Computed values

crystal	case	functional	remark	result
the reaction SiHF* → SiF* + H* on Ni/Si-terminated NiSi(010) (axes b < a < c)	-	RPBE//rev-vdW-DF2	-	activation barrier relative to the adsorbed reactant 0.33 eV
*Hf(NH3)I2 → *Hf(NH3)I + *I on the Hf/N-terminated HfN(100) facet	-	r2SCAN+rVV10//rev-vdW-DF2	the same calculation in rev-vdW-DF2 missed its lab check	activation barrier relative to the adsorbed reactant 0.42 eV
iodine transfer from adsorbed SiClI to the Si-terminated HfSi(210) surface (b < c < a setting) to form adsorbed SiCl	-	RPBE//rev-vdW-DF2	-	activation barrier relative to the adsorbed reactant 0.13 eV
the reaction Rh(EtCp)(CO)2* → Rh(CO)2* + (EtCp)* on Rh(111) precovered with 5.7 NH per nm²	1.57 nm² cell	rev-vdW-DF2	this method missed its lab check on clean surfaces' barriers; DFT didn't follow the whole path	activation barrier relative to the adsorbed reactant 1.44 eV; ETS relative to the gas-phase reactant -1.03 eV; transition-state energy relative to that on the clean surface, both referenced to the gas phase 2.01 eV
AlI3* → AlI2* + I* on Cl-precovered Al/Sc-terminated Al3Sc(111) (8.6 Cl/nm²)	slab area 1.16 × 10⁻¹⁴ cm² per cell	RPBE//rev-vdW-DF2	the saddle has no imaginary mode on a rigid slab; the reactant is unbound in this method, so this means little	activation barrier relative to the adsorbed reactant 1.45 eV
CH2CH2N(CH2)CH2* → CH2CH2NCH2* + CH2* on Al-terminated Ni2Al3(10-11)	-	RPBE//rev-vdW-DF2	-	activation barrier relative to the adsorbed reactant 1.50 eV
decomposition of SiHI3* into SiHI2* and I* over Si/Ti-terminated TiSi2(131) in the C54 phase (lattice constants ordered a < b < c)	-	r2SCAN+rVV10//rev-vdW-DF2	the same calculation in rev-vdW-DF2 missed its lab check; it probably has a faster way to split; further bonds break past the saddle	activation barrier relative to the adsorbed reactant 0.06 eV; ETS relative to the gas-phase reactant -2.77 eV
elementary step CoH(PF3)4* → Co(PF3)4* + H* over Co/Si-terminated CoSi(100) with 20.5 Co adatoms per nm²	slab area 1.56 × 10⁻¹⁴ cm² per cell	RPBE//rev-vdW-DF2	may include the slab's own magnetism; it may split as it lands; the reactant is unbound in this method, so this means little	activation barrier relative to the adsorbed reactant 0.22 eV
decomposition of surface-bound MoCl4 to surface-bound MoCl3 and Cl on Mo(321) with 12.6 coadsorbed NH per nm²	slab area 1.11 × 10⁻¹⁴ cm² per cell	RPBE//rev-vdW-DF2	it may split as it lands	activation barrier relative to the adsorbed reactant 0.98 eV
CH2CHCH(ads) → CHCHCH(ads) + H(ads) on Al/Cu-terminated θ-CuAl2(101)	-	rev-vdW-DF2	this method missed its lab check; the surface itself rearranges	activation barrier relative to the adsorbed reactant 1.17 eV
elementary step SiI3OCH3* → SiI2OCH3* + I* on the Si-terminated ZrSi2(021) surface, axes c < a < b	-	RPBE//rev-vdW-DF2	the reactant is unbound in this method, so this means little	activation barrier relative to the adsorbed reactant 0.24 eV
the reaction CH3NCH* → CH3N* + CH* on Co/Si-terminated CoSi2(110)	-	RPBE//rev-vdW-DF2	-	activation barrier relative to the adsorbed reactant 1.14 eV
reaction NH* → H* + N* on Al/Co-terminated CoAl(110) precovered with 6.6 Al(CH3) per nm²	slab area 0.91 × 10⁻¹⁴ cm² per cell	RPBE//rev-vdW-DF2	an adsorbed state may be short-lived; the barrier may be too high, as the path starts above the reactants' lowest state; the layer rearranges into a higher form than its reference, and a lower one may exist	activation barrier relative to the adsorbed reactant 2.10 eV
Si(CH3)(CHCH2)* dissociating to SiCHCH2* + CH3* on Al/Cu-terminated η2 CuAl(001) in the b < c < a axis convention	-	rev-vdW-DF2	this method missed its lab check	activation barrier relative to the adsorbed reactant 1.01 eV
reaction NiCp(NO)* → Ni(Cp)* + NO* on Si-terminated NiSi2(111) precovered with 2.6 N(CH3)2 per nm²	slab area 1.15 × 10⁻¹⁴ cm² per cell	optB88-vdW//rev-vdW-DF2	the same calculation in rev-vdW-DF2 missed its lab check on clean surfaces' barriers	activation barrier relative to the adsorbed reactant 0.41 eV; ETS relative to the gas-phase reactant -1.07 eV
the reaction Ir(EtCp)(chd)* → Ir(chd)* + (EtCp)* on Ir(111) precovered with 5.6 NH per nm²	1.61 nm² cell, chd: 1,3-cyclohexadiene	r2SCAN+rVV10//rev-vdW-DF2	the same calculation in rev-vdW-DF2 missed its lab check on clean surfaces' barriers; the layer rearranges into a lower form than its reference; counts from the reactant's rearranged layer; the top may be too high, as its layer is in a higher form than the reactant's; the search may have missed a lower arrangement of the layer; the path may rise further; only an estimate, as no saddle converged	activation barrier relative to the adsorbed reactant 1.64 eV